We ran transition-state theory on rev-vdW-DF2//r²SCAN+rVV10 on the reaction Ru(EtCp)2 → C14H17Ru* + H* (by C-H scission; Ru(EtCp)2 = bis(ethylcyclopentadienyl)ruthenium) at a full inhibitor layer of p-toluidine (bound by toluidine → C7H8N* + ½ H2; 4.0 per nm²) on bare Cu(111) surface (surface cell area 1.48 nm², p = 10 Pa) (remark: not checked against measurements; assumes that the H is carried off; with estimated vibrations) and found that its log10 of the net rate per site in s⁻¹, ignoring competing reactions (150 °C) is -24.4, its log10 of the net rate per site in s⁻¹, ignoring competing reactions (250 °C) is -19.9 and its log10 of the net rate per site in s⁻¹, ignoring competing reactions (350 °C) is -16.7. We ran transition-state theory on rev-vdW-DF2//r²SCAN+rVV10 on the reaction O-[C3H9Si]* + WOCl4 → O-WCl4(O[C3H9Si])* at a full inhibitor layer of (dimethylamino)trimethylsilane (bound by SiMe3(NMe2) + H* → SiC3H9* + C2H7N; 2.7 per nm²) on amorphous Al$_2$O$_3$ with 7.2 OH per 100 Å² of surface (surface cell area 1.11 nm², p = 10 Pa) (remark: not checked against measurements; one patch of a glass that a learned potential made; the slab has a lower form; with estimated vibrations) and found that its log10 of the rate constant of the reaction from the adsorbed state in s⁻¹ (400 °C) is 0.7. When the reaction C4H7O2* + H2 → nPrCOOH + H* at a full inhibitor layer of butanoic acid (bound by nPrCOOH → C4H7O2* + ½ H2; 5.6 per nm²) on clean TiN(100) (1.78 nm² periodic slab model) is calculated with RPBE//r²SCAN+rVV10 (remark: r2SCAN+rVV10 missed its lab check on layers' densities and losses; other bonds change too), the activation barrier (from the adsorbed state) is 2.75 eV, the transition-state energy (relative to the separated reactants) is 2.85 eV, the reaction energy (from the separated reactants to the adsorbed products) is 1.56 eV, the reaction energy (from the separated reactants to the separated products) is 0.58 eV and the desorption energy of the gaseous product is -0.98 eV. We ran r²SCAN+rVV10 on the reaction MoCl5 → MoCl4* + Cl* at a full inhibitor layer of 3-hexyne (bound by hexyne + H* → C6H11*; 2.8 per nm²), less one molecule per cell, on wurtzite-type CoO(0001) surface with a bridging OH coverage of 5.7 nm⁻² (model of the native oxide of Co) (1.40 nm² periodic slab model) (remark: not checked against measurements) and found that its transition-state energy (relative to the separated reactants) is -2.85 eV, its activation barrier (from the adsorbed state) is 0.28 eV and its shift of the transition-state energy by the inhibitor (inhibited less uninhibited surface, each at its best site) is 1.23 eV.